Computed values

With r2SCAN+U, we obtain for BaLa$_{2}$CuO$_{5}$ (space group I4cm) an electrons per atom (filled shells, Cu 3d) of 9.2, a band centre from the valence band top (filled shells, Cu 3d) of -3.69 eV, an electrons per atom (filled shells, O 2p) of 5.0 and a band centre from the valence band top (filled shells, O 2p) of -2.00 eV.